InGaZnO₄ in the amorphous phase, O atom (bonded to 2 In, 1 Ga and 1 Zn; 2.95 Å from the defect) at interstitial H (charge -1; as H on metal; nearest metals Zn at 1.6 Å, Zn at 1.8 Å, Ga at 2.6 Å, Zn at 2.7 Å and In at 3.2 Å) / LAK on r2SCAN geometries (remark: such values missed their lab check; a learned potential made the glass; usually not the lowest form at this charge) / ¹⁷O quadrupolar coupling constant C_Q 1.74 MHz